Calculated properties

vdW-DF-cx gives CaTlI3 (#161) a calculated density of 4.94 g/cm3 and a signed distance to the hull of all other phases (positive above) of 45 meV/atom.